First-principles data

compound  space group  system  functional  remark  result
non-crystalline In–Ga–Zn oxide with [In]:[Ga]:[Zn] = 4:1:1  -  metal with a share of the trapped electrons at an O vacancy holding one H (charge -1; with two electrons trapped on metals)  LAK ΔSCF on r2SCAN geometries  not checked against measurements; a learned potential made the glass; without the cell's charged background, about 0.2 eV higher per unit of positive charge; some sites may ionize in a larger cell; some sites aren't minima in HSE06; some sites include a lasting rearrangement of the glass; most sites are probably less stable than at charge +1  core-level Ga 2p binding-energy shift (relative to its element's mean in the defect-free film, mean over 4 sites where that is Ga) -0.38 eV; core-level Ga 2p binding-energy shift (relative to its element's mean in the defect-free film, lowest of 4 sites where that is Ga) -0.69 eV; core-level Ga 2p binding-energy shift (relative to its element's mean in the defect-free film, highest of 4 sites where that is Ga) -0.08 eV
diamond cubic Si  Fd-3m, cubic  C on a lattice site complexed with Au on a lattice site ($\mathrm{C_{Si}}$–$\mathrm{Au_{Si}}$), charge -1, spin 1, about C3v symmetry, nucleus: Si with 4 Si at 2.36 to 2.37 Å, 5.97 Å from the atom with the most spin, mean of 6 alike  PBEsol on HSE06 geometries  -  net spin on the atom (in its Voronoi cell) 0.035 electrons
bare TiN(100) vs. a-SiO$_{2}$, σ(OH) = 4.1 nm⁻²  -  initial uptake of ZrCl4 after the inhibitor butanethiol (100 Pa; a layer with a one-molecule gap in each cell wherever it stays), precursor pressure of 10 Pa  transition-state theory on optB88-vdW//r2SCAN+rVV10 (no better than guessing on published processes)  r2SCAN+rVV10 missed its lab check on sticking probabilities; first steps on ideal surfaces, not a film's selectivity; one patch of a glass that a learned potential made; the slab has a lower form; this approach missed its lab check on selectivity; uptake on TiN(100) is rough  log10 of the uptake rate on TiN(100) over that on SiO2 (150 °C) -13.9; log10 of the uptake rate on TiN(100) over that on SiO2 (250 °C) -12.2; log10 of the uptake rate on TiN(100) over that on SiO2 (350 °C) -11.0
Nb-decorated Mo(110)–bcc Ta(110) coincidence interface  -  area per solute 0.63 nm², surface cell ratio 9:8, relative rotation 19.5°, residual Ta strain 1.1% / 1.1%  RPBE  not checked against measurements; an idealized interface, with no sites tried inside the Ta; an atom of the conductor has entered the other material  segregation energy from a substitutional site in bulk Mo (negative if bound) (most stable site) 0.07 eV
[WO(O$_{2}$)$_{2}$(OH)$_{2}$]²⁻ anion in water  -  pentagonal bipyramidal, singlet, ligand bound by 4 O; ligand, in any protonation state: peroxide  B3LYP-D4/C-PCM with 12 explicit outer waters  -  mean bond length from W to the ligand's O 1.986 Å; mean bond length from W to oxo 1.736 Å; mean bond length from W to hydroxide 2.079 Å; number of hydrogen bonds donated to the outer waters 1; number of hydrogen bonds accepted from the outer waters 8
wurtzite-structure GaN with 50% of its cation sites occupied by Gd  -  zero stress, one Ga$_{24}$Gd$_{24}$N$_{48}$ SQS supercell, coherent switching path through the planar layered-hexagonal structure  r2SCAN+rVV10  this method missed its lab check; real films switch at far lower fields  intrinsic coercive field from the path's steepest slope (forward) 15.3 MV/cm; intrinsic coercive field from the path's steepest slope (backward) 19.4 MV/cm
alpha-AlF$_{3}$ (01-12), 5-fold coordinated site  -  reaction Al(hfac)2* + F* + Hhfac(g) → Al(hfac)3* + HF(g) at a top Al atom (originally bonded to 5 F), simulation cell with a 1.92 nm² cross-section parallel to the surface  rev-vdW-DF2//r2SCAN+rVV10  not checked against measurements; a state may be metastable  reaction energy of the ligand's uptake 0.92 eV
substitutional N at the O site in low-density amorphous InGaZnO$_{4}$ (ρ = 5.53 g/cm³)  -  O site originally coordinated by two Ga at 1.81 and 1.90 Å and one In at 2.14 Å  HISS  a learned potential made the glass; not checked against measurements, and a related check on crystals missed; a single hole may be bound too weakly; one site in one model  effective correlation energy U 1.20 eV
[CoCl(H$_{2}$O)$_{5}$]²⁺(aq)  -  octahedral coordination, spin singlet  ωB97M-V/SMD//B3LYP-D4 with no outer waters  -  HOMO energy -10.973 eV; LUMO energy (may be a diffuse state) -1.569 eV; continuum solvation energy -978.8 kJ/mol; dipole moment (about the center of mass) 8.28 D
bixbyite In$_{2}$O$_{3}$  Ia-3, cubic  F at the O position ($\mathrm{F_{O}}$), atoms exchanged with reservoirs of the pure elements  rev-vdW-DF2 with HSE06 band edges  not checked against measurements  formation energy with Fermi level in mid gap -2.13 eV; most stable charge with Fermi level in mid gap 1 e
Si in place of one Ti atom 1.3 Å below the Si-terminated C49-TiSi2(021) surface  -  axes a < c < b, Si relaxes off the site  RPBE on rescaled rev-vdW-DF2 geometries  the same calculation in rev-vdW-DF2 missed its lab check on pure metals; the real surface would probably be partly covered by its own adatoms  substitution energy (Si taken from solid Si, Ti returned to solid Ti) 2.84 eV
antipolar orthorhombic (Pbca) Hf0.5Zr0.5O2 with Si on 3.12% of the cation sites and uncompensated vacancies on 1.56% of the O sites  -  stress-free, one quasi-random Zr16Hf15SiO63 cell  r²SCAN  not checked against measurements  energy relative to the polar Pca21 phase 11.0 meV per formula unit
hydroxylated monoclinic HfO$_{2}$(-111) with terminal and bridging OH densities of 2.3 and 2.3 nm⁻² respectively  -  band of the O-H stretch of hydrogen-bonded OH bonded to two Hf (2 modes per cell) at the reacting site before the step O-H* + HfCl4 → O-HfCl3* + HCl, cell covering 1.3 square nanometres  GGA-PBEsol  not checked against measurements; rough, from few k-points  infrared intensity (per cell, summed over both in-plane directions) 5100 km/mol
H-terminated AlN(0001)  -  reaction GaCH3(g) + H* → GaH(CH3)* (insertion in a surface bond) at a surface Al atom, H-covered to 0.75 monolayer, 1.00 nm² periodic surface cell  ωB97M-V//r2SCAN+rVV10  not checked against measurements; other bonds change too  reaction energy (from the separated reactants to the product) -2.60 eV
gaseous Sn(NEtMe)  -  name: (ethylmethylamido)tin  B2GP-PLYP-D3(BJ)//ωB97X-D3(BJ)  not checked against measurements  vertical ionization energy 6.21 eV; adiabatic ionization energy 6.05 eV; vertical electron affinity 0.41 eV; adiabatic electron affinity 0.60 eV; anion vertical detachment energy 0.86 eV
AlH(CH$_{3}$) adsorbed on the Al-terminated RuAl(100) surface  -  -  rev-vdW-DF2  -  net Bader charge on the adsorbate 0.23 e; work function change on adsorption (one adsorbate per 1.07 nm²) 0.15 eV; highest harmonic wavenumber of the adsorbate 3006 cm-1
organosilicate glass (SiCOH) with one methyl group to each Si (modelled as Si22C22O33H66)  -  one triplet O2 molecule, at one cell's lowest site, centred 2.71 Å from the nearest atom of the undisturbed glass, closest contact O to H 2.53 Å  r2SCAN on r2SCAN+rVV10 geometries  not checked against measurements; the glass is a bond-switching model; the search can miss sites where the gas takes an electron or reacts  solution energy (from the free gas, negative if bound) -0.06 eV
wurtzite Al0.67Sc0.33N with Mg on 2.08% of the cation sites and O on 2.08% of the anion sites  -  stress-free, one quasi-random Al31Sc16MgN47O cell  r²SCAN  the same calculation in r2SCAN+rVV10 missed its lab check  electromechanical coupling kt² 21.4 %
(001) SrTiO$_{3}$/CaZrO$_{3}$ perovskite SL  -  period of 1 + 1 cation planes, relaxed to zero stress, Pc symmetry  GGA-PBEsol  not checked against measurements  lowest zone-center optical phonon (40-atom cell, no LO-TO splitting) 49 cm-1; highest zone-center optical phonon (40-atom cell, no LO-TO splitting) 795 cm-1
substitutional F on the O site at the 180° domain wall lying in the (100) plane of tetragonal PbTiO$_{3}$  -  SrTiO$_{3}$-clamped a and b axes, net charge +1 on the defect, crystal coordinates (0.5, 0, 0.5) in the non-polar parent cell, defect density on the wall 1 per 65 Å²  r2SCAN+rVV10  not checked against measurements; uncorrected for its images' field, which can attract the wall  binding energy to the wall (positive if they attract) 0.091 eV; size of its energy difference between the two domains 0.001 eV
reaction Ta(HCl)N* → TaN* + HCl* on N-terminated ε-TaN(10-11)  -  -  optB88-vdW//rev-vdW-DF2  the same calculation in rev-vdW-DF2 missed its lab check; freeing the products takes more than this barrier; only an estimate, as no saddle converged; a reactant or product has no intact minimum  activation barrier from the adsorbed reactant 0.08 eV
CO adsorbed on fluorinated rutile SnO$_{2}$(110) with 4.7 terminal and 4.7 bridging F per nm²  -  coverage 0.78 × 10¹⁴ cm⁻², molecular state  r2SCAN+rVV10  not checked against measurements; depends on the slab's thickness  adsorption energy (negative if bound) -0.22 eV
the reaction Mo(CH2CHCH2)* → Mo(CH2CCH2)* + H* on Mo(321)  -  -  rev-vdW-DF2  this method missed its lab check  activation barrier from the adsorbed reactant 0.75 eV
gas-phase DI channel e⁻ + CoHCl → 2e⁻ + CoH⁺ + Cl  -  -  CCSD(T)//ωB97X-D3(BJ)  not checked against measurements  thermochemical threshold energy at 0 K 12.01 eV
CH3C(C)CHC(CH3)CHO adsorbed on Ru(0001)  -  -  rev-vdW-DF2  this method missed its lab check  formation energy (against CH4(g), H2O(g) and H2(g)) 5.03 eV
a-GaZnO (Ga:Zn = 1:2)  -  Zn atom (bonded to 4 O at 1.95 to 2.15 Å), non-defective cell, melt-quench realization 1  r²SCAN  such values missed their lab check; a learned potential made the glass  quadrupole coupling C_Q of ⁶⁷Zn 23.4 MHz; field-gradient asymmetry η 0.47
pristine Co(0001)  -  surface Co atom (bonded to 9 Co, and to B of the adsorbate; level with the adsorbate-free surface's top heavy atom; one of 3 alike) beside reacted BCl3 (split into BCl (on Co) and 2 × Cl (on Co)), surface concentration Γ = 1.19 nm⁻²  r2SCAN ΔSCF on r2SCAN+rVV10 geometries  its lab check passed, but had no case like this; its calibration, in a metal, may not carry over; other products may be lower; about the mean of a spin-split line  core-level Co 2p3/2 binding energy (from the Fermi level, calibrated to one measured line) 778.40 eV
Ni$_{2}$Al$_{3}$ (0001)  P-3m1, trigonal  outer planes as cut: Al/Al/Ni/Al at depths of 0.0/1.4/2.5/3.2 Å, axes: 4.0 × 4.0 × 4.9 Å  optB88-vdW//rev-vdW-DF2  not checked against measurements  work function 4.6 eV
added In atom in a-Si$_{4}$O$_{5}$N$_{2}$  -  average of the lowest-energy sites of the cells  r²SCAN  not checked against measurements; a learned potential made the glass; inside a band  transition level above valence band (+3/+2) -0.66 eV
contact between two silicon-terminated (111) faces of fluorite-phase CoSi$_{2}$ with 27.8 oxygen atoms per square nanometer in between  -  written bottom/top, close-packed rows ∥, the two leads aligned with each other  r²SCAN  an idealized interface; a lower structure may exist  net Bader charge per area of the O -46.7 e/nm²
NH$_{3}$ adsorbed on an amorphous Si$_{2}$N$_{2}$O surface terminated with 1.7 NH$_{2}$, 3.4 OH and 3.4 NH groups per nm²  -  coverage 0.85 × 10¹⁴ cm⁻², molecular state  r2SCAN+rVV10  one small patch, and a learned potential made the glass; the surface is metastable, as it has a lower form  deformation energy of the surface 0.35 eV; deformation energy of the adsorbate 0.00 eV; interaction energy of the deformed adsorbate and surface -1.09 eV; nonlocal dispersion term of the adsorption energy -0.11 eV; zero-point energy change on adsorption 0.12 eV; highest harmonic wavenumber of the adsorbate 3573 cm-1
Ir(111), with a quarter layer of O in fcc hollows (2×2)  -  Cl atom (bonded to Ir of the surface) of reacted SiH2Cl2 (split into ClHSi (on Ir and O), OH (with O from the slab, with no bond to the surface) and Cl (on Ir)), coverage 0.98 per nm²  r2SCAN ΔSCF on r2SCAN+rVV10 geometries  its lab check passed, but had no case like this; other products may be lower  core-level Cl 2p3/2 binding energy (from the Fermi level, calibrated to one measured line) 197.15 eV